Calculated properties

| formula | symmetry | theory | remark | net magnetization [Bohr magnetons per atom] |
|---|---|---|---|---|
| monoclinic Pd₄Ni | #12 | WC | doubtful | 0.36 |
| cubic K₂TaRuO₆ | #225 | rev-vdW-DF2+SOC | - | 0.14 |